First-principles data

compound	space group	system	method	largest shift of a host atom [Å]
SrPtSi	P213, No. 198	neutral interstitial Pt (Pt(i)), 24-atom cell	GGA-PBE	0.632
AlPS2Se2	P-4, No. 81	neutral interstitial P (P(i)), 24-atom cell	PBE+D3(BJ)	0.935
InGaS2	P-3m1, No. 164	neutral interstitial In (In(i)), under +0.75% of biaxial strain in the (0001) plane, 32-atom cell	PBE+D3(BJ)	0.275
GeSi2	P-3m1, No. 164	neutral interstitial Si (Si(i)), under -1.2% of biaxial strain in the (0001) plane ({111} on the underlying cubic axes), 54-atom cell	GGA-PBEsol	0.109
Pt2Te3	C2/m, No. 12	neutral interstitial Pt (Pt(i)), 30-atom cell	PBE+D3(BJ)	0.228
NaLiAsPN4	I-4	neutral O interstitial, 32-atom cell	GGA-PBEsol	0.513
BiSb3Se3Te3	Cm, No. 8	neutral interstitial Se (Se(i)), 30-atom cell	PBE+D3(BJ)	0.916
wolframite indium tantalate	P2/c, No. 13	neutral H at an interstitial site (H(i)), 24-atom cell	r²SCAN	0.247
HfZrSiGeO8	I-4m2, No. 119	neutral O vacancy defect (VO) (next to 1 Ge), 36-atom cell	GGA-PBEsol	0.419
Hf3ZrO8	Pmm2, No. 25	neutral interstitial Zr (Zr(i)), 24-atom cell	GGA-PBE	0.205
W2S3Se	P3m1, No. 156	neutral interstitial S (S(i)), 24-atom cell	PBE+D3(BJ)	0.992
Hf3ZrS8	P-3m1, No. 164	neutral H at an interstitial site (H(i)), 36-atom cell	PBE+D3(BJ)	0.119
WMoO6	Amm2, No. 38	neutral F at an interstitial site (F(i)), 32-atom cell	rev-vdW-DF2	0.285
matlockite (PbFCl)	-	neutral interstitial Pb (Pb(i)), 24-atom cell	GGA-PBE	0.644
D019 WCo3	-	neutral N at an interstitial site (N(i)), 24-atom cell	GGA-PBEsol	0.188
NbWSe2Te2	P-6m2	neutral Cu interstitial, 24-atom cell	rev-vdW-DF2	0.265
ZnCdTe2	I-42d, No. 122	neutral interstitial Te (Te(i)), 32-atom cell	GGA-PBEsol	1.372
HfZrN2	P-6m2, No. 187	neutral interstitial N (N(i)), 36-atom cell	GGA-PBE	0.661
2H-aluminum nitride	-	neutral H at an interstitial site (H(i)), 36-atom cell	GGA-PBE	0.039
HfGeSi2O8	Pmm2, No. 25	neutral H at an interstitial site (H(i)), 24-atom cell	GGA-PBEsol	0.182
Ga3Al3As5Sb	P3m1, No. 156	neutral interstitial Al (Al(i)), 36-atom cell	GGA-PBE	0.098
GeSb2SeTe3	R3m, No. 160	neutral interstitial Ge (Ge(i)), 28-atom cell	rev-vdW-DF2	0.367
tin carbide	P63mc, No. 186	neutral Li at an interstitial site (Li(i)), 48-atom cell	r²SCAN	0.087
lanthanum yttrium oxide	P3m1, No. 156	neutral Li at an interstitial site (Li(i)), 30-atom cell	GGA-PBEsol	0.354
Pb2SSe	R-3m, No. 166	neutral interstitial S (S(i)), 28-atom cell	GGA-PBE	0.989
CdCl2-type CdBr2	R-3m	neutral Br interstitial, 36-atom cell	PBE+D3(BJ)	1.953
fcc nickel	-	neutral interstitial Ni (Ni(i)), 27-atom cell	DFT-LDA	0.322
magnesium metasilicate	C2/m, No. 12	neutral O vacancy defect (VO) (next to 1 Si), 30-atom cell	GGA-PBE	0.156
ScAlN2	P3m1, No. 156	neutral interstitial N (N(i)), 36-atom cell	GGA-PBEsol	0.732
alpha-Sn	Fd-3m	neutral O interstitial, 32-atom cell	r²SCAN	0.443
Zn5SSe4	Cm, No. 8	neutral interstitial Zn (Zn(i)), 30-atom cell	GGA-PBE	0.163
MgSnAs2	R3m, No. 160	neutral H at an interstitial site (H(i)), 28-atom cell	GGA-PBE	0.297